{"formula": "monoclinic hafnium oxide", "case": "Hᵢ–Hᵢ, spin state with total moment 0 μB for defect charge 0 and 1 μB for defect charge -1", "xc": "r²SCAN", "remark": "one charge is never the lowest (negative U); one vibration describes it poorly; one charge would lose its carrier to a band; such barriers missed their lab check, and real ones can be far lower", "classical thermal barrier for electron capture from the 1D configuration-coordinate model, starting charge state 0 [eV]": 0.63}
{"formula": "4H-SiC", "sg": "P63mc", "case": "B on C's site, on the quasi-cubic site of C, net spin 1 μB at charge 0 and 0 μB at charge -1", "xc": "HSE06", "remark": "such barriers missed their lab check, and real ones can be far lower", "classical thermal barrier for electron capture from the 1D configuration-coordinate model, starting charge state 0 [eV]": 2.25, "activation barrier for capture of a hole at charge -1, Marcus model [eV]": 0.03}
{"formula": "wurtzite GaN", "sg": "P63mc", "case": "interstitial N, net spin 1 μB at charge 0 and 0 μB at charge -1", "xc": "DD-r2SCAN", "remark": "such barriers missed their lab check, and real ones can be far lower", "classical thermal barrier for electron capture from the 1D configuration-coordinate model, starting charge state 0 [eV]": 0.00, "Marcus barrier height for electron trapping at the defect with charge 0 [eV]": 0.00, "classical thermal barrier for hole capture from the 1D configuration-coordinate model, starting charge state -1 [eV]": 1.80, "activation barrier for capture of a hole at charge -1, Marcus model [eV]": 1.52}
{"formula": "diamond cubic Si", "sg": "Fd-3m", "case": "In on Si's site next to a vacancy of Si, net spin 0 μB at charge +1 and 1 μB at charge 0", "xc": "HISS", "remark": "it has rearranged away from the named sites; such barriers missed their lab check, and real ones can be far lower", "classical thermal barrier for hole capture from the 1D configuration-coordinate model, starting charge state 0 [eV]": 1.10, "activation barrier for capture of a hole at charge 0, Marcus model [eV]": 1.03}
{"formula": "aluminum nitride", "case": "C_N center, spin state with total moment 1 μB for defect charge +4 and 0 μB for defect charge +3", "xc": "HSE06", "remark": "it has rearranged away from the named sites; one charge is never the lowest (negative U); an unsure charge correction; such barriers missed their lab check, and real ones can be far lower", "classical thermal barrier for hole capture from the 1D configuration-coordinate model, starting charge state +3 [eV]": 0.15, "activation barrier for capture of a hole at charge +3, Marcus model [eV]": 0.13}
{"formula": "β-Ga2O3", "sg": "C2/m", "case": "N on O's site, on the O site with 3 Ga neighbours at a mean 1.91 Å, net spin 1 μB at charge +2 and 0 μB at charge +1, in a metastable form at charge +1", "xc": "HISS", "remark": "the host also self-traps holes; such barriers missed their lab check, and real ones can be far lower", "classical thermal barrier for hole capture from the 1D configuration-coordinate model, starting charge state +1 [eV]": 0.10, "activation barrier for capture of a hole at charge +1, Marcus model [eV]": 0.12}
{"formula": "beta-silicon nitride", "case": "V_Si–V_N, N sublattice position coordinated by 3 Si atoms, mean separation 1.74 Å, total spin magnetization 0 μB (charge state -1), 1 μB (charge state -2), metastable state of the -2 defect", "xc": "HISS", "remark": "a lower electronic state was found; one charge is never the lowest (negative U); one vibration describes it poorly; such barriers missed their lab check, and real ones can be far lower", "classical thermal barrier for electron capture from the 1D configuration-coordinate model, starting charge state -1 [eV]": 0.01, "Marcus barrier height for electron trapping at the defect with charge -1 [eV]": 0.01, "classical thermal barrier for hole capture from the 1D configuration-coordinate model, starting charge state -2 [eV]": 0.01, "activation barrier for capture of a hole at charge -2, Marcus model [eV]": 0.00}
{"formula": "IGZO", "sg": "P2/m, monoclinic", "case": "Ag_Ga center, no cation disorder, net spin moment per supercell 0 μB in charge state 0 and 1 μB in charge state -1", "xc": "DD-r2SCAN", "remark": "such barriers missed their lab check, and real ones can be far lower", "classical thermal barrier for electron capture from the 1D configuration-coordinate model, starting charge state 0 [eV]": 0.31, "Marcus barrier height for electron trapping at the defect with charge 0 [eV]": 0.38, "classical thermal barrier for hole capture from the 1D configuration-coordinate model, starting charge state -1 [eV]": 0.31, "activation barrier for capture of a hole at charge -1, Marcus model [eV]": 0.21}
{"formula": "alpha-alumina", "case": "Cᵢ center, spin-polarized, total moment 1 μB at charge state +1 and 0 μB at charge state 0, not the lowest-energy structure but a metastable one at charge state +1", "xc": "DD-r2SCAN", "remark": "one charge is never the lowest (negative U); a lower electronic state was found; such barriers missed their lab check, and real ones can be far lower", "classical thermal barrier for electron capture from the 1D configuration-coordinate model, starting charge state +1 [eV]": 2.24, "Marcus barrier height for electron trapping at the defect with charge +1 [eV]": 2.26, "classical thermal barrier for hole capture from the 1D configuration-coordinate model, starting charge state 0 [eV]": 2.05, "activation barrier for capture of a hole at charge 0, Marcus model [eV]": 1.65}
{"formula": "rutile titanium dioxide", "case": "Ag_Ti center, spin-polarized, total moment 1 μB at charge state 0 and 0 μB at charge state -1, not the lowest-energy structure but a metastable one at charge state 0", "xc": "DD-r2SCAN", "remark": "the spin is unsure; depends on the cell's size; the host also self-traps holes; from an extrapolated curve; such barriers missed their lab check, and real ones can be far lower", "classical thermal barrier for hole capture from the 1D configuration-coordinate model, starting charge state -1 [eV]": 0.00}
{"formula": "alpha-quartz SiO2", "sg": "P3221", "case": "interstitial Pt, net spin 1 μB at charge -1 and 0 μB at charge -2, in a metastable form at charge -2", "xc": "HISS", "remark": "one charge is never the lowest (negative U); such barriers missed their lab check, and real ones can be far lower", "classical thermal barrier for electron capture from the 1D configuration-coordinate model, starting charge state -1 [eV]": 0.00, "Marcus barrier height for electron trapping at the defect with charge -1 [eV]": 0.00}